Simulation summary

compound; symmetry; theory; result
ZnIn2Se4; I-4; r2SCAN+rVV10; band centre from the valence band top (filled shells, Se 4p) -2.20 eV
Rb2AmBr6; C2/m, monoclinic; r2SCAN+rVV10; band centre from the valence band top (filled shells, Br 4p) -1.62 eV